Simulation summary

compound  symmetry  theory  lowest optical phonon frequency at Γ (imaginary shown as negative) [cm-1]
CSe₂ (carbon diselenide)  P4₂/mnm, no. 136  rVV10  29.03